[r²SCAN+SOC] monoclinic Rb₂HfCl₂I₄ (C2/m, #12): cell volume per atom = 39 A^3/atom
[DFT-LDA] tetradymite (Bi2Te2S) (R-3m), +3.6% shear strain between [11-20] and [0001]: strain energy = 3.482 meV atom⁻¹, shear stress component = 1.008 GPa
[LC-ωPBE] orthorhombic Sr₂PbGeO₄ (Pmm2, #25): calculated band-gap energy = 6.5 eV
[PET-OMat-S (machine-learned potential)] YLu3Zr2P6 (Amm2): polycrystalline shear modulus in the Voigt-Reuss-Hill approximation = 66.65 GPa, polycrystalline Young's modulus (Hill) = 164.0 GPa, highest Γ-point phonon frequency of the simulation cell = 329.0 cm^-1, formation energy referenced to the I4/mmm phases of Y₂ZrP₃ and Lu₂ZrP₃ = 2.684 meV atom⁻¹, Poisson's ratio (Voigt–Reuss–Hill average) = 0.230, polycrystalline longitudinal elastic wave velocity vl = 5.336 km s⁻¹
[hybrid DFT (HSE06)] orthorhombic Mg₂TeO₅ (Cmcm, #63): calculated band-gap energy = 4.1 eV
[mBEEF] monoclinic CuAl₅ (C2/m, #12): calculated band-gap energy = 0.0 eV
[r²SCAN+rVV10] Mg6InAl (Amm2) (remark: doubtful): D(E) averaged from about 0.2 eV below to about 0.2 eV above EF = 0.453 states/eV per atom
[r²SCAN+D3(BJ)+SOC] Ta5Ru (C2/m): cell volume per atom = 17 A^3/atom